Crystal, Symmetry, Case, Theory, Remark, Result
Sr7Ag3, P63mc, "Li substituting for Ag, 8.33% Li", PBEsol, -, electronic DOS in a window of about ±0.4 eV centered on the Fermi energy 0.893 states/eV per atom
V5Ru3, "Cmmm, #65", -, r2SCAN, -, electronic DOS in a window of about ±0.4 eV centered on the Fermi energy 0.875 states/eV per atom
Hf4Zr2TiN7, "R3m, #160", "nitrogen-site carbon (C_N) (site 4 of 7), 14.3% C doping", r2SCAN, -, electronic DOS in a window of about ±0.4 eV centered on the Fermi energy 0.300 states/eV per atom
Zr2Ta2MoC5, "C2/m, #12", "neutral antisite molybdenum on the tantalum sublattice (Mo_Ta), 30-atom simulation cell", HSE06, -, electronic DOS in a window of about ±0.4 eV centered on the Fermi energy 0.207 states/eV per atom
Fe2TlSnO6, "R3, #146", "iron-site cobalt (Co_Fe) (site 2 of 2), site fraction 1/8", r2SCAN, "doubtful: the cells may differ in a second way, such as a distortion that only some of them made, so their differences needn't come from the stated change", electronic DOS in a window of about ±0.4 eV centered on the Fermi energy 0.340 states/eV per atom; spin polarisation of the electronic states near the Fermi level 6.52 %; total spin magnetic moment of the cell 1.374 Bohr magnetons
CaPd2Zn2, P4/mbm, "In substituting for Pd, 1 in 12", PBEsol, -, electronic DOS in a window of about ±0.4 eV centered on the Fermi energy 0.365 states/eV per atom
CoAg2Cu, "Pmm2, #25", "copper-site manganese (Mn_Cu), 12.5% Mn doping", r2SCAN, "doubtful: the cells may be in different spin or electronic states, so their differences needn't come from the stated change", electronic DOS in a window of about ±0.4 eV centered on the Fermi energy 0.405 states/eV per atom; spin polarisation of the electronic states near the Fermi level -30.49 %; total spin magnetic moment of the cell 19.51 Bohr magnetons
B2 LaAg, -, "silver-site palladium (Pd_Ag), site fraction 1/16", SG4, -, electronic DOS in a window of about ±0.4 eV centered on the Fermi energy 1.052 states/eV per atom
TiMoC, "R3m, #160", "carbon-site boron (B_C) (site 2 of 2), site fraction 1/8", HSE12, -, electronic DOS in a window of about ±0.4 eV centered on the Fermi energy 0.443 states/eV per atom
HfTi5C3, C2/m, "Sc substituting for Hf, 1 in 4", HSE06, -, electronic DOS in a window of about ±0.4 eV centered on the Fermi energy 0.437 states/eV per atom
HfNi4Al3, "P4/mmm, #123", "neutral vacant hafnium site (Va_Hf), 32-atom simulation cell", r2SCAN, -, electronic DOS in a window of about ±0.4 eV centered on the Fermi energy 0.557 states/eV per atom
TaMo6, "R-3, #148", "tantalum-site zirconium (Zr_Ta), site fraction 1/5", HISS, -, electronic DOS in a window of about ±0.4 eV centered on the Fermi energy 0.381 states/eV per atom
L12-ordered CoPt3, -, "cobalt-site palladium (Pd_Co), site fraction 1/8", r2SCAN, -, electronic DOS in a window of about ±0.4 eV centered on the Fermi energy 0.842 states/eV per atom; spin polarisation of the electronic states near the Fermi level -15.08 %; maximum spin magnetic moment on a single atom 2.310 Bohr magnetons
TaFe4Rh, "F-43m, #216", -, HSE06, -, electronic DOS in a window of about ±0.4 eV centered on the Fermi energy 0.579 states/eV per atom; spin polarisation of the electronic states near the Fermi level -39.60 %; maximum spin magnetic moment on a single atom 2.882 Bohr magnetons
La3Au2Cu4, "C2/m, #12", -, r²SCAN+SOC, -, electronic DOS in a window of about ±0.4 eV centered on the Fermi energy 0.649 states/eV per atom
Ca2AgGa6Sn, P-4m2, "neutral Ca vacancy, 30-atom cell", optB88-vdW, -, electronic DOS in a window of about ±0.4 eV centered on the Fermi energy 0.289 states/eV per atom